Computed values

## Li8NpTe6 (space group R-3, No. 148), Mössbauer signal from 237Np nuclei
r²SCAN+rVV10 results
isomer shift against NpAl2 (Np): 4 mm/s

## Cl6KNpSr (space group P-31c, No. 163), Mössbauer signal from 237Np nuclei
r²SCAN results
isomer shift against NpAl2 (Np): 30 mm/s